## interstitial hydrogen in amorphous indium silicon zinc oxide (In:Si:Zn = 3:1:2), mean for O sites in In2Zn1 coordination
r2SCAN results
remark: a learned potential made the glass; not checked against measurements
energy relative to the mean O site, charge state +1: -0.45 eV

## interstitial hydrogen in amorphous indium gallium tin oxide (In:Ga:Sn = 4:1:1), mean for O sites in In1Sn2 coordination
r2SCAN results
remark: a learned potential made the glass; not checked against measurements
energy relative to the mean O site, charge state +1: 0.03 eV